Calculated properties

[DFT (PBEsol)] antimony adatom on zinc (0001) (remark: not checked against measurements): Eb of the adatom relative to the free atom (negative = bound) = -2.610 eV
[HSE06 on r2SCAN geometries] amorphous Ga-Zn oxide (Ga:Zn = 2:1), O atom (neighbours Ga at 1.86 Å (which has 4 O), Ga at 1.89 Å (5 O), Ga at 1.99 Å (4 O); 2.48 Å from the defect) at an O vacancy (charge +1; the missing O was bonded to 2 Ga and 1 Zn; nearest metals Ga at 1.6 Å, Zn at 1.8 Å, Ga at 3.1 Å, Zn at 3.3 Å and Ga at 3.5 Å) (remark: not checked against measurements; a learned potential made the glass; this form is never the stable one in HSE06): ¹⁷O a_iso = -134 MHz, principal ¹⁷O hyperfine coupling constant of smallest magnitude = -118 MHz, intermediate-magnitude ¹⁷O A-tensor principal component = -119 MHz, principal value of A(¹⁷O) with the largest magnitude = -166 MHz
[RPBE//rev-vdW-DF2] reaction chd* → cyclo[CH2CHCHCHCHCH]* + H* on Mo(110) precovered with 1.1 PhMe per nm², 1.75 nm² cell, chd: 1,3-cyclohexadiene: forward barrier Ea,fwd, referenced to the adsorbed reactant = 0.12 eV
[r2SCAN meta-GGA] Cd substituting for Ti at the (11-21)[1-100] symmetric tilt grain boundary in hcp Ti, Cd at one atom per 0.25 nm² of GB, loading along the GB normal at 0 K, no Poisson relaxation, 36-site bicrystal cell, narrowest dimension 5.1 Å, GB separation 13 Å, strain from clean bicrystal length L0, σ > 0 in tension (remark: a lower structure of the boundary may exist; the cell's two boundaries interact; the boundary hardly binds this guest, so it's unlikely to reach this coverage; not fully relaxed): normal stress σn (ε = 16.5%) = 10.3 GPa, normal stress σn (ε = 18%) = 9.9 GPa